compound  case  method  remark  metal-site polar displacement along the M–O chains [Å]
single TiOBr2 sheet adopting the NbOI2 crystal structure  relaxed from a polar start  r²SCAN+rVV10  this method missed its lab check  0.184